Simulation summary

With B2GP-PLYP-D3(BJ)//ωB97X-D3(BJ), we obtain for the gas-phase dissociative ionization e⁻ + GaMe3(py) → GaMe2(py) + CH3⁺ + 2 e⁻ (py: pyridine) (remark: not checked against measurements) a thermochemical threshold at 0 K of 12.90 eV.
With B2GP-PLYP-D3(BJ)//ωB97X-D3(BJ), we obtain for the gas-phase dissociative electron attachment e⁻ + PtF(acac) → Pt(acac)⁻ + F (acac: acetylacetonato) (remark: not checked against measurements) a thermochemical threshold at 0 K of 3.22 eV.
Calculations on the gas-phase dissociative ionization e⁻ + Si(NMe2)2(OH) → Si(NMe2)(OH) + NMe2⁺ (rearranged) + 2 e⁻ with CCSD(T)//ωB97X-D3(BJ) (remark: not checked against measurements) yield a thermochemical threshold at 0 K of 7.61 eV.
With B2GP-PLYP-D3(BJ)//ωB97X-D3(BJ), we obtain for the gas-phase dissociative ionization BCl2(hfac) + e⁻ → BCl2 + hfac⁺ (rearranged) + 2 e⁻ (hfac: hexafluoroacetylacetonato) (remark: not checked against measurements) a thermochemical threshold at 0 K of 15.54 eV.
Calculations on the gas-phase dissociative ionization e⁻ + MoCl5(thf) → MoCl5 + THF⁺ + 2 e⁻ (thf: tetrahydrofuran) with ωB97M-V//ωB97X-D3(BJ) (remark: not checked against measurements) yield a thermochemical threshold at 0 K of 10.11 eV.
With B2GP-PLYP-D3(BJ)//ωB97X-D3(BJ), we obtain for the gas-phase ion-pair formation e⁻ + SeH(NiPr2) → SeH⁻ + NiPr2⁺ (rearranged) + e⁻ (remark: not checked against measurements) a thermochemical threshold at 0 K of 4.45 eV.
With B2GP-PLYP-D3(BJ)//ωB97X-D3(BJ), we obtain for dissociative ionization of isolated Mg(OH)(2,4-pentanedionate) by electron impact, forming Mg(OH) plus a rearranged 2,4-pentanedionate cation and 2 electrons (acac: acetylacetonato) (remark: not checked against measurements) a thermochemical threshold at 0 K of 13.57 eV.
With CCSD(T)//ωB97X-D3(BJ), we obtain for the gas-phase ion-pair formation e⁻ + TiCl4(NCMe) → TiCl3(NCMe)⁺ + Cl⁻ + e⁻ (NCMe: acetonitrile) (remark: not checked against measurements; some of this molecule's thresholds have a large triples correction) a thermochemical threshold at 0 K of 6.67 eV.
With PBE0-D3(BJ)//ωB97X-D3(BJ), we obtain for the gas-phase ion-pair formation e⁻ + Si(NMe2)(OMe) → Si(OMe)⁻ + NMe2⁺ (rearranged) + e⁻ (remark: not checked against measurements) a thermochemical threshold at 0 K of 9.13 eV.
Calculations on the gas-phase dissociative ionization e⁻ + GeMe3(NMe2) → GeMe2(NMe2)⁺ + CH3 + 2 e⁻ with CCSD(T)//ωB97X-D3(BJ) (remark: not checked against measurements) yield a thermochemical threshold at 0 K of 9.00 eV.
Calculations on the gas-phase dissociative electron attachment e⁻ + CoF(iPr-amd) → CoF + iPr-amd⁻ (iPr-amd: N,N'-diisopropylacetamidinato) with ωB97M-V//ωB97X-D3(BJ) (remark: not checked against measurements; a ground state's spin is unsure; spin-contaminated) yield a thermochemical threshold at 0 K of 2.13 eV.
Calculations on the gas-phase dissociative electron attachment e⁻ + S(NMe2)2 → S(NMe2) + NMe2⁻ with PBE0-D3(BJ)//ωB97X-D3(BJ) (remark: not checked against measurements) yield a thermochemical threshold at 0 K of 1.56 eV.
Calculations on the gas-phase dissociative ionization e⁻ + Mg(OH)(acac) → Mg(acac)⁺ + OH + 2 e⁻ (acac: acetylacetonato) with B2GP-PLYP-D3(BJ)//ωB97X-D3(BJ) (remark: not checked against measurements) yield a thermochemical threshold at 0 K of 10.84 eV.
With CCSD(T)//ωB97X-D3(BJ), we obtain for the gas-phase dissociative ionization e⁻ + GaH(NMe2) → GaH + NMe2⁺ (rearranged) + 2 e⁻ (remark: not checked against measurements) a thermochemical threshold at 0 K of 7.42 eV.
Calculations on the gas-phase dissociative electron attachment e⁻ + As(iPr)3 → As(iPr)2⁻ + iPr with ωB97M-V//ωB97X-D3(BJ) (remark: not checked against measurements) yield a thermochemical threshold at 0 K of 1.50 eV.
With PBE0-D3(BJ)//ωB97X-D3(BJ), we obtain for the gas-phase dissociative ionization e⁻ + MgPhCl → MgCl⁺ + Ph + 2 e⁻ (remark: not checked against measurements) a thermochemical threshold at 0 K of 10.73 eV.